DFT results

* Na$_{4}$WO$_{5}$ (0 1 $\bar{2}$) in No. 2: r²SCAN surface energy 0.71 J/m²
* Hf$_{3}$Co$_{2}$In$_{3}$ (11$\bar{2}$1) in No. 189, without spin polarization: GGA-PBEsol surface energy 1.64 J/m²
* Th$_{5}$GeSe$_{4}$ (1 0 3) in No. 71: r²SCAN (remark: perhaps lowered by a distortion) surface energy 0.93 J/m²
* magnesium metavanadate (1 0 0) in No. 2: r²SCAN surface energy 0.68 J/m²
* AgAsS$_{2}$ (0001) in No. 148: r2SCAN+rVV10 surface energy 0.36 J/m²
* LiZrIn6 in P4/mmm, (100) surface: r²SCAN surface energy 0.66 J/m²
* Ti$_{3}$Mn (0 1 3) in No. 71, without spin polarization: r²SCAN surface energy 2.31 J/m²
* δ-Ce$_{11}$O$_{20}$ (2 0 $\bar{1}$): r²SCAN surface energy 0.81 J/m²
* Sc$_{7}$P$_{3}$ (21$\bar{3}$1) in No. 186: r²SCAN surface energy 1.38 J/m²
* Sc$_{2}$Ni$_{4}$Ga$_{3}$ (1 1 0) in No. 64, without spin polarization: r²SCAN surface energy 1.57 J/m²
* Y2MgZn3 in P-3m1, (0001) surface: r²SCAN surface energy 1.19 J/m²
* Zr$_{3}$Ir (2 1 0) in No. 121: r²SCAN surface energy 1.79 J/m²
* AgInSnS$_{4}$ (1 0 3) in No. 74: r2SCAN+rVV10 (remark: may be polar) surface energy 0.75 J/m²
* Sr2Ni in C2/m, (100) surface: r²SCAN surface energy 0.34 J/m²
* Ba$_{3}$Sr$_{3}$Bi$_{2}$N$_{2}$ (10$\bar{1}$0) in No. 194: r2SCAN+rVV10 surface energy 0.71 J/m²
* Y$_{6}$IrS$_{5}$ (1 1 $\bar{1}$) in No. 12: r²SCAN surface energy 0.92 J/m²
* LiPN2 in I-42d, (112) surface: r²SCAN surface energy 2.52 J/m²
* HgSn$_{3}$SbAs (0 0 1) in No. 11: r2SCAN+rVV10 surface energy 0.48 J/m²
* Ba3LaTl4 in P4/mmm, (110) surface: r²SCAN surface energy 0.53 J/m²
* Sc$_{2}$InO (20$\bar{2}$1) in No. 194: r²SCAN surface energy 1.19 J/m²
* Ti$_{4}$SiC$_{2}$ (0 2 1) in No. 63: r²SCAN surface energy 2.42 J/m²
* Zr$_{5}$Al$_{3}$ (1 0 0) in No. 140: r²SCAN surface energy 1.98 J/m²
* epsilon-indium sulfide (0001): r2SCAN+rVV10 surface energy 0.38 J/m²
* MgV$_{8}$O$_{20}$ (0 0 1) in No. 2: r2SCAN+rVV10 surface energy 0.38 J/m²
* NaAuIn$_{2}$ (0 4 1) in No. 63: r2SCAN+rVV10 surface energy 0.76 J/m²
* Cu$_{2}$HgSiSe$_{4}$ (0 0 1) in No. 121: r2SCAN+rVV10 surface energy 0.43 J/m²
* ZrNb$_{2}$Pd$_{9}$ (1 1 4) in No. 139: r²SCAN surface energy 2.03 J/m²
* Ca$_{3}$SnSe$_{4}$ (1 1 1) in No. 123: r²SCAN surface energy 0.42 J/m²
* half-Heusler ZrNiSn in F-43m, (111) surface, no spin: r²SCAN surface energy 1.89 J/m²
* Li$_{4}$FeSbTe$_{2}$O$_{12}$ (0 1 0) in No. 1: r²SCAN (remark: may be polar) surface energy 1.38 J/m²
* Ni$_{2}$Mn$_{3}$O$_{8}$ (1 0 0) in No. 12: r2SCAN+U surface energy 0.71 J/m²
* Cu10In7 in C2/m, (010) surface: r²SCAN surface energy 1.10 J/m²